optB88-vdW//rev-vdW-DF2 run on the reaction CH3N(CH2)CH3* → CH3N(CH)CH3* + H* on Ru(0001) (remark: the same calculation in rev-vdW-DF2 missed its lab check) finished: activation energy (Ea) relative to the adsorbed reactant state = 0.38 eV
optB88-vdW//rev-vdW-DF2 run on elementary step H₂O* → OH* + H* on F-covered Mo(110) with 10.7 preadsorbed F atoms per nm², surface cell area 1.12 nm² (remark: the same calculation in rev-vdW-DF2 missed its lab check on clean surfaces' barriers; the layer has a lower arrangement that the search missed; the barrier may be too high, as the path starts above the reactants' lowest state) finished: activation energy (Ea) relative to the adsorbed reactant state = 0.98 eV, Ea of the reverse step, with the products adsorbed apart as the reference = 1.88 eV, transition-state energy relative to that on the clean surface, both referenced to the gas phase = 0.26 eV